Computed values

Task: estimate the ωB97M-V/SMD//B3LYP-D4 result for the wet-etch step in which HF in water breaks the Ge-O bond of the SiGe cluster model Ge(SiH3)3-OH (3 further explicit waters, etchant at 1 mol/L, direct path with no adduct) (remark: this method missed its lab check).
Answer: electronic energy of the reactant complex relative to the separated reactants -34.6 kJ/mol, electronic energy of the transition state relative to the separated reactants (Ge-F forms, Ge-O breaks and 4 H transfers) 19.3 kJ/mol and electronic energy of the product complex relative to the separated reactants -52.9 kJ/mol

Q: What does r2SCAN give for an O atom (bonded to 2 In and 2 Ga at 1.92 to 2.30 Å) in amorphous In-Ga-Zn oxide (In:Ga:Zn = 3:2:1) (defect-free, quenched sample 5) (remark: such values missed their lab check; a learned potential made the glass)?
A: The quadrupole coupling C_Q of ¹⁷O is -1.44 MHz and the field-gradient asymmetry η is 0.74.